Within PBEsol, Ba-substituted rocksalt SrO (2 Ba_Sr per 16-f.u. cell) (one SQS supercell, lattice and ions fully relaxed) (remark: not checked against measurements) is found to have an energy relative to 0.875 rock-salt SrO + 0.125 rock-salt BaO of 23.1 meV per formula unit.